Formula & Space group & Functional & Result \\
\hline
NdPt4Ge12 & Im-3 & r2SCAN & interband ε_2 at 3 eV 21; interband ε_2 at 5 eV 9.0 \\
La2Cu3AuAs4 & P-4m2 & r2SCAN & interband ε_2 at 0.5 eV 32; interband ε_2 at 0.75 eV 23; interband ε_2 at 1 eV 19; interband ε_2 at 1.25 eV 17; interband ε_2 at 1.5 eV 18; interband ε_2 at 2 eV 23 \\
La2Rh4GaSn3 & P-4m2 & r2SCAN & interband ε_2 at 0.5 eV 70; interband ε_2 at 0.75 eV 52; interband ε_2 at 1 eV 33; interband ε_2 at 1.25 eV 20; interband ε_2 at 1.5 eV 14; interband ε_2 at 2 eV 15 \\
Sc2Mg3Pd4 & P-3m1 & r2SCAN & interband ε_2 at 0.5 eV 92; interband ε_2 at 0.75 eV 44; interband ε_2 at 1 eV 20; interband ε_2 at 1.25 eV 14; interband ε_2 at 1.5 eV 8.9; interband ε_2 at 2 eV 7.9 \\
WMoTeSe2S & P3m1 & r2SCAN+rVV10 & interband ε_2 at 0.5 eV 0.00; interband ε_2 at 0.75 eV 0.01; interband ε_2 at 1 eV 0.12; interband ε_2 at 1.25 eV 1.8; interband ε_2 at 1.5 eV 4.2; interband ε_2 at 2 eV 7.8 \\
RuRh6Pt & P4/mmm & r2SCAN & interband ε_2 at 0.5 eV 222; interband ε_2 at 0.75 eV 116; interband ε_2 at 1 eV 69; interband ε_2 at 1.25 eV 54; interband ε_2 at 1.5 eV 47; interband ε_2 at 2 eV 31 \\
Hf2TcIr & Fm-3m & r2SCAN & interband ε_2 at 3 eV 19; interband ε_2 at 5 eV 11 \\
Zr4GeAs & P4/mcc & r2SCAN & interband ε_2 at 0.5 eV 49; interband ε_2 at 0.75 eV 35; interband ε_2 at 1 eV 32; interband ε_2 at 1.25 eV 29; interband ε_2 at 1.5 eV 25; interband ε_2 at 2 eV 20 \\
LaRhAg & Pmma & r2SCAN & interband ε_2 at 0.5 eV 36; interband ε_2 at 0.75 eV 30; interband ε_2 at 1 eV 27; interband ε_2 at 1.25 eV 24; interband ε_2 at 1.5 eV 27; interband ε_2 at 2 eV 20 \\
NaPbBi & Cmc21 & r2SCAN+rVV10 & interband ε_2 at 3 eV 16; interband ε_2 at 5 eV 4.6 \\
NiCuBi2 & P-3m1 & r2SCAN & interband ε_2 at 3 eV 13; interband ε_2 at 5 eV 6.2 \\
ScPd7Te2 & I4/mmm & r2SCAN & interband ε_2 at 3 eV 12; interband ε_2 at 5 eV 6.6 \\
HfZrNiP & P21/m & r2SCAN & interband ε_2 at 3 eV 13; interband ε_2 at 5 eV 11 \\
YNiGaAl3 & Cmcm & r2SCAN & interband ε_2 at 3 eV 18; interband ε_2 at 5 eV 8.2 \\
CrSi2-type tantalum digermanide & - & r2SCAN & interband ε_2 at 0.5 eV 42; interband ε_2 at 0.75 eV 35; interband ε_2 at 1 eV 30; interband ε_2 at 1.25 eV 23; interband ε_2 at 1.5 eV 19; interband ε_2 at 2 eV 30 \\
La2Zn6Si3 & P-62m & r2SCAN & interband ε_2 at 3 eV 22; interband ε_2 at 5 eV 8.4 \\